Computed values

HISS gives Ti2ZnGa3 [Cmmm] (-1% uniaxial strain along [100]) a volume of 15.0 A^3/atom.
WC predicts that MgZrPdIn [F-43m] has a formation energy from the elements of -0.46 eV/atom.